Calculated properties

The (001) surface plane of MoTi2Ge6 [#21] (13.4 Å thick) was studied in DFT-HSE06, where its density of states within about 0.2 eV of the Fermi level equals 0.524 states/eV per atom.

The (010) surface of ScTi2N2 [Immm] (6.2 Å film) was studied in PBEsol+DMFT, where its largest lasting moment of a d shell in the paramagnet equals 0.152 μB, its largest instantaneous moment of a d shell equals 1.492 μB and its mass enhancement of the quasiparticles equals 1.176.

Within mTASK, NbTi2Mg [#123] is found to have a calculated band gap of 0.0 eV.

Within DFT-r2SCAN, the (010) surface plane of Ti3C2N [#71] (4.3 Å thick) is found to have a surface energy of 1.8 J/m2.